{"formula": "polar orthorhombic HfO2", "sg": "Pca2_1", "case": "In-for-Hf substitution (In_Hf), charge 0, spin 1/2, about C1 symmetry, nucleus: In with 7 O at 2.07 to 2.47 Å, part of the defect, 2.47 Å from the atom with the most spin", "xc": "r2SCAN on HSE06 geometries", "remark": "a lower, rearranged state exists; the electron may be partly the host's own; the isotropic part lacks core polarization", "Fermi contact hyperfine parameter a of ¹¹⁵In [MHz]": -97.9, "anisotropic ¹¹⁵In hyperfine interaction constant b (A∥ = a + 2b) [MHz]": 2.10}
{"formula": "bixbyite In2O3", "case": "Mo-for-In substitution (Mo_In), charge +1, spin 1, on the In site with 6 O at a mean 2.19 Å, about C2 symmetry, nucleus: In with 6 O at 2.17 to 2.27 Å, 3.38 Å from the atom with the most spin, mean of 2 alike", "xc": "DD-PBE0 on HSE06 geometries", "remark": "the isotropic part lacks core polarization", "Fermi contact hyperfine parameter a of ¹¹⁵In [MHz]": 106, "anisotropic ¹¹⁵In hyperfine interaction constant b (A∥ = a + 2b) [MHz]": 1.57}